Simulation summary

interstitial C at the asymmetric 52.2° grain boundary (3 -4 0)/(2 -11 10) (Σ75) in bcc Mo, site ranked 57 of 140 from the most stable by a learned potential, 0.67 solute atoms per nm²; PBEsol + Landauer transport (remark: the same calculation in r2SCAN missed its lab check on pure metals' clean boundaries); specific resistance added to the clean boundary's: 0.023 fΩ m²; specific resistance: 0.930 fΩ m²; mean electron reflection probability (incident from the (3 -4 0) grain): 53.4 %; mean electron reflection probability (incident from the (2 -11 10) grain): 52.7 %; Landauer conductance per area: 0.5708 ×10¹⁵ S/m²